Simulation summary

| Formula | System | Theory | Remark | Result |
|---|---|---|---|---|
| Si(111) slab with every first-layer Si singly terminated by H | surface Si atom (bonded to H and 2 Si, and to Br of the adsorbate; 0.6 Å above the adsorbate-free surface's top heavy atom) beside reacted Br2 (split into 2 × Br (on Si)), coverage 0.87 per nm² | r2SCAN+rVV10 | other products may be lower | bond length d(Si-H) 1.49 Å; d_min(Si–Si) 2.35 Å; Si-Si bond length (max) 2.36 Å; bond length between surface Si and adsorbate Br 2.25 Å |
| bare (0001)-oriented β-Si3N4 surface | Si atom (bonded to H and 3 N, and to N of the surface) of intact adsorbed SiH(NMe2)3, coverage 0.67 per nm² | r2SCAN+rVV10 | the surface is metastable, as it has a lower form; at best metastable, as a reacted form is lower | bond length d(Si-H) 1.47 Å; shortest Si–N bond length 1.74 Å; longest Si–N bond length 1.91 Å; bond length between adsorbate Si and surface N 2.22 Å; height relative to the topmost heavy atom of the surface before adsorption 2.1 Å |
| clean (10-10)-oriented GaN surface | Si atom (in C4H13N2Si; bonded to H and 2 N, and to N of the surface) of reacted SiH(NMe2)3 (split into C4H13N2Si (on Ga and N) and C2H6N (on Ga)), coverage 1.01 per nm² | r2SCAN+rVV10 | other products may be lower | bond length d(Si-H) 1.47 Å; shortest Si–N bond length 1.71 Å; longest Si–N bond length 1.89 Å; bond length between adsorbate Si and surface N 1.75 Å; height relative to the topmost heavy atom of the surface before adsorption 1.8 Å |
| clean (001)-oriented monoclinic HfO2 surface | Si atom (in C4H13N2Si; bonded to H and 2 N, and to O of the surface) of reacted SiH(NMe2)3 (split into C4H13N2Si (on Hf and O) and C2H6N (on Hf)), coverage 0.95 per nm² | r2SCAN+rVV10 | the surface is metastable, as it has a lower form; other products may be lower | bond length d(Si-H) 1.48 Å; shortest Si–N bond length 1.71 Å; longest Si–N bond length 1.82 Å; bond length between adsorbate Si and surface O 1.61 Å; height relative to the topmost heavy atom of the surface before adsorption 1.6 Å |
| a-Al2O3 (7.2 F/nm²) | Si atom (bonded to 2 H and 2 I) of intact adsorbed SiH2I2, coverage 0.90 per nm² | r2SCAN+rVV10 | one small patch, and a learned potential made the glass; the surface is metastable, as it has a lower form | bond length d(Si-H) 1.47 Å; shortest Si–I bond length 2.42 Å; longest Si–I bond length 2.49 Å; height relative to the topmost heavy atom of the surface before adsorption 1.2 Å |